Crystal; Symmetry; Functional; Result
Au8MgGe2; C2/m, #12; r²SCAN; "⟨V_Bader⟩(Mg) 5.5 Å³; ⟨V_Bader⟩(Au) 20.8 Å³; ⟨V_Bader⟩(Ge) 15.1 Å³"
Sc8Si3Te4Se; R-3m, #166; r²SCAN; "⟨V_Bader⟩(Sc) 11.9 Å³; ⟨V_Bader⟩(Si) 31.7 Å³; ⟨V_Bader⟩(Te) 37.0 Å³; ⟨V_Bader⟩(Se) 30.4 Å³"